compound	space group	system	theory	result	measured
wurtzite BeTe	P63mc	(11-20) surface, 8.0 Å film	HSE06	theoretical smallest direct gap 3.216 eV	bulk BeTe (zinc blende, F-43m): smallest direct gap = 4.1 eV (300 K, optical reflection)
(11-20) InGa2Al2As5 surface	R3m	4.1 Å film	PET-OMAD-S (machine-learned potential)	surface energy 0.57 J/m²	-